Within DFT-PBEsol, a thin (11-20)-oriented layer of Si3C (about 8 Å thick, with Ge for the outermost Si) is found to have a D(E) averaged from about 0.2 eV below to about 0.2 eV above EF of 0.272 states/eV per atom.